Simulation summary

Q: What does LDA give for wurtzite GaN co-doped with Ca (4.17% of cation sites) and Sn (4.17% of cation sites) (zero stress, one Ga44Ca2Sn2N48 special quasirandom structure (SQS), single-domain) (remark: the same calculation in r2SCAN+rVV10 missed its lab check)?
A: The piezoelectric constant d33 is 3.5 pm/V, the piezoelectric constant d31 is -1.8 pm/V, the piezoelectric constant d15 is -3.9 pm/V and the piezoelectric constant d33,f of a clamped film (along c) is 2.48 pm/V.

Q: What does LC-ωPBE-D3(BJ)/SMD//B3LYP-D4 give for the aqueous cleavage of the Si-O bond of Si(OH)F2-OSiH3 (a cluster model of SiO2) by water (2 further explicit waters, in pure water, associative path) (remark: this method missed its lab check)?
A: The Gibbs energy of the reactant complex relative to the separated reactants (25 °C) is 12.8 kJ/mol, the Gibbs energy of the first transition state relative to the separated reactants (Si-O forms and H transfer, 25 °C) is 56.2 kJ/mol, the Gibbs energy of the first intermediate relative to the separated reactants (adduct, 25 °C) is 36.4 kJ/mol, the Gibbs energy of the second transition state relative to the separated reactants (H transfer, 25 °C) is 40.4 kJ/mol, the Gibbs energy of the second intermediate relative to the separated reactants (adduct, 25 °C) is 38.9 kJ/mol and the Gibbs energy of the third transition state relative to the separated reactants (Si-O breaks, 25 °C) is 46.5 kJ/mol.

Task: estimate the HSE06 + transition-state theory with r2SCAN prefactors result for H interstitial in amorphous Ga2O3 (180-atom supercell, sample 8) (remark: a learned potential made the glass; the activation energy is too high, to judge by measurements).
Answer: log10 of the defect's diffusivity in cm²/s (charge +1, at 100 °C) -17.7, log10 of the defect's diffusivity in cm²/s (charge +1, at 200 °C) -14.3, log10 of the defect's diffusivity in cm²/s (charge +1, at 300 °C) -12.1 and log10 of the defect's diffusivity in cm²/s (charge +1, at 400 °C) -10.7

Q: What does RPBE on rescaled r2SCAN geometries give for a free-standing (111) slab, 1.18 nm thick, of cubic molybdenum (Im-3m, No. 229) (13 layers of atoms, upper face decorated with ordered hydrogen adatoms (5.8 nm⁻²), J ∥ [1-21], T = 300 K) (remark: not checked against measurements)?
A: The ballistic conductance per width is 7.28 G₀/nm, the ballistic conductance per cross-sectional area is 0.474 ×10¹⁵ S/m², the ratio to the bulk's ballistic conductance per area is 0.392, the ratio to the bulk's conductivity (at the same constant relaxation time) is 0.126 and the ratio to the clean film's ballistic conductance (along the same crystal direction) is 0.948.

Q: What does r2SCAN give for the 12 Ga atoms in amorphous 4:1:1 indium-gallium-zinc oxide (undefected host, quenched structure no. 6) (remark: not checked against measurements; a learned potential made the glass)?
A: The mean initial-state Ga 1s binding-energy shift (of the 9 bonded to 4 O, relative to the mean of all) is 0.01 eV and the mean initial-state Ga 1s binding-energy shift (of the 3 bonded to 5 O, relative to the mean of all) is -0.02 eV.

Q: What does HSE06 give for Be_Ga-Sc_Ga in wurtzite gallium mononitride (total magnetic moment 1 μB for q = 0 and 0 μB for q = -1) (remark: from an extrapolated curve; such barriers missed their lab check, and real ones can be far lower)?
A: The Marcus capture barrier (electron capture at charge 0) is 0.69 eV, the classical capture barrier from the configuration-coordinate curves (hole capture at charge -1) is 0.09 eV and the Marcus capture barrier (hole capture at charge -1) is 0.08 eV.

Q: What does r2SCAN give for V_O-V_O in α-aluminum(III) oxide (R-3c, No. 167) (total magnetic moment 1 μB for q = +3 and 0 μB for q = +2) (remark: one charge is never the lowest (negative U); the pair isn't bound at some charges)?
A: The mass-weighted displacement ΔQ between the charge states (+3/+2) is 1.77 amu^½ Å and the largest displacement of an atom between the charge states (+3/+2) is 0.18 Å.

Q: What does optB88-vdW//rev-vdW-DF2 give for the reaction of adsorbed H2O with adsorbed fluorine to form adsorbed HF and adsorbed OH on Al/Cu-terminated η2-CuAl(001), with cell axes ordered b < c < a (remark: not checked against measurements)?
A: The reaction energy (each species adsorbed separately) is 0.83 eV.